Computed values

Calculations on C₁₄H₁₀Cl₂N₂O (P1̄) with DFT-HSE06 yield a calculated direct gap E_g^dir of 3.78 eV and a calculated band gap with SOC of 3.78 eV.

With DFT-HSE06, we obtain for UTe2Cl (Cmcm) a calculated direct gap E_g^dir of 0.08 eV.

Calculations on Ce₂InS₅ (Pbam) with DFT-HSE06 yield a calculated direct gap E_g^dir of 0.63 eV.

With DFT-HSE06, we obtain for K₅AtO₆ (C2/m) a calculated direct gap E_g^dir of 2.68 eV, a calculated band gap with SOC of 2.65 eV and a calculated lowest direct energy gap with spin–orbit effects of 2.72 eV.